At the mBEEF level, Ba₃Bi₄O₉ (R32, no. 155) shows a theoretical smallest direct gap of 1.898 eV.

According to r2SCAN meta-GGA, Mg₃ZnPb₂S₄Se₂ (P1, no. 1) (-0.75% biaxial strain in the (001) plane) has a theoretical smallest direct gap of 2.317 eV.

According to HSE06 hybrid DFT, NaHf₂N₃ (P3̄m1, no. 164) has a theoretical smallest direct gap of 3.820 eV.

At the r²SCAN+D3(BJ) level, CS₂ (P4₂/mnm, no. 136) (at 1.5 GPa) shows a theoretical smallest direct gap of 2.803 eV.